Computed values

With r2SCAN, we obtain for RhCuAl6 [Fm-3m] (remark: doubtful) a density of states N(E) averaged over approximately EF ± 0.2 eV of 0.370 states/eV per atom.

Calculations on Sn3NO4F3 [R3] with LDA yield an electron effective mass m* of 1.68 m₀.

Calculations on alpha-SnSe [Pnma] (+1.6% uniaxial strain along [100], other dimensions held) with evGW@r²SCAN yield a theoretical E_gap of 1.06 eV. In experiments on unstrained SnSe (layered orthorhombic, Pnma), the band gap is 0.86 eV (298 K).

With SevenNet-l3i5+D3(BJ) (machine-learned potential), we obtain for ordered GaTe0.5Se0.5 [R3m] (under biaxial strain of +1.5% in the (0001) plane) a strain-induced change in total energy of 2.921 meV per atom and a mean in-plane normal stress in the tension-positive convention of 1.124 GPa.

Calculations on NiSnGe [F-43m] with r2SCAN yield a theoretical E_gap of 0.00 eV.

Calculations on SrPb2Bi [P4/mmm] (+1.6% biaxial strain in the (110) plane, other dimensions held) with vdW-DF-C09 (remark: doubtful: the differences between the cells may be largely numerical noise or rounding) yield a softest optical mode frequency at q = 0 (negative if unstable) of 38.79 cm^-1.

With rVV10, we obtain for Nb2MoS5Se [Cm] a density of states N(E) averaged over approximately EF ± 0.2 eV of 0.388 states/eV per atom, a VRH shear modulus G of 29.63 GPa, a Young's modulus (Voigt–Reuss–Hill average) of 74.76 GPa and a νH of 0.262.

Calculations on 4H-Ge [P63/mmc] (-2.4% strain along [11-20], no Poisson relaxation) with r²SCAN+D3(BJ) yield a strain-induced change in total energy of 6.828 meV per atom and a σ (uniaxial, tension positive) of -4.097 GPa.

With optB86b-vdW, we obtain for Al2InGaTe2SeS [Cm] (remark: doubtful: it includes the strain energy of another functional's geometry) a mixing enthalpy with respect to Cm In3GaTe2SeS and Cm Al3GaTe2SeS of -8.518 meV per atom.

Calculations on Os2N [P63/mmc] with PET-OMat-S (machine-learned potential) yield an atomic volume of 11.6 Å3/atom.

Calculations on PtCu5 [P-62m] with PET-OMat-S (machine-learned potential) yield an elastic tensor component C44 of 38.66 GPa, a νH of 0.365, a polycrystalline longitudinal sound velocity of 4.404 km/s, a polycrystalline transverse sound velocity of 2.031 km/s and a θD from elastic constants of 292.7 K.

With HSE06, we obtain for LaWO4 [Cmmm] a density of states N(E) averaged over approximately EF ± 0.2 eV of 0.345 states/eV per atom.

Calculations on Li2LuBiTe4 [P2/m] with PET-OMAD-S (machine-learned potential) (remark: without LO-TO splitting) yield a highest-frequency Γ mode without LO–TO splitting of 210 cm^-1.

With DSH, we obtain for K2Ca2I5Br [Amm2] a theoretical E_gap of 6.16 eV.

With OFR2, we obtain for In4AlP4Sb [Imm2] (remark: doubtful: it includes the strain energy of another functional's geometry) a heat of formation of -0.31 eV atom⁻¹.

With r2SCAN, we obtain for BrCl [Cmcm] (under biaxial strain of +0.5% in the (100) plane) a theoretical minimum direct band gap of 2.237 eV.

With PET-OMAD-S (machine-learned potential), we obtain for ScGe2TaO6 [Amm2] a softest optical mode frequency at q = 0 (negative if unstable) of 80.26 cm^-1.

With HSE06, we obtain for ordered SrSi1.5Ge0.5 [Pmm2] a theoretical E_gap of 0.00 eV.

With HSE06, we obtain for NbMo2C [Cmcm] (keeping the NbV2C lattice) a softest optical mode frequency at q = 0 (negative if unstable) of 180.5 cm^-1.

With MACE-MPA-0 (machine-learned potential), we obtain for Bi3SbS4O4 [Amm2] a bulk modulus of 89 GPa.

Calculations on ordered Sn0.25Si0.75 [Cm] with r2SCAN yield a heat of formation of 0.11 eV atom⁻¹.

With r2SCAN, we obtain for TiMoGeC3 [P3m1] (remark: without LO-TO splitting) a highest-frequency Γ mode without LO–TO splitting of 766 cm^-1.

With PBEsol, we obtain for Ba3Ti2S6 [I4/mmm] a net spin moment of 0.03 μ_B/atom.

Calculations on Sn2CGe [I-42d] with r2SCAN yield a D_calc of 6.196 g/cm^3, a ⟨dNN⟩ of 2.331 Å, a lattice constant a of 5.621 Å, a lattice constant c of 10.93 Å and a ⟨dNN⟩ (Sn site, 2-fold coordination) of 2.236 Å.